Calculated properties

1. gas-phase dissociative ionization e⁻ + BMeEt → BEt + CH3⁺ + 2 e⁻: CCSD(T)//ωB97X-D3(BJ) (remark: not checked against measurements) thermochemical threshold energy at 0 K 12.91 eV